Calculated properties

According to r2SCAN, Si3Ge (P-4m2) doped with thallium to 3.8×10²⁰ cm⁻³ (1.04% of the silicon sites) (ordered alloy, periodic neutral dopants, site beside 2 Si and 2 Ge, undoped r2SCAN lattice, site symmetry mm2, no SOC) (remark: the same calculation in HSE06 missed its lab check; another form is close in energy, and other methods may prefer it; the mass is rough, as the band is strongly mixed) has an optical effective mass of the holes of 0.364 m_e and a unscreened plasma energy of 1.20 eV. At the HSE06 level, a complex of zinc substituting for aluminum and yttrium substituting for aluminum (Zn_Al–Y_Al) in alpha-Al2O3 (R-3c) (charge 0, spin 1/2, about C1 symmetry, nucleus: Al with 6 O at 1.84 to 1.98 Å, 1.87 Å from the atom with the most spin) (remark: the isotropic part lacks core polarization) shows a principal ²⁷Al hyperfine value (smallest in size) of -17.5 MHz, a principal ²⁷Al hyperfine value (middle in size) of -20.0 MHz and a principal ²⁷Al hyperfine value (largest in size) of -20.7 MHz.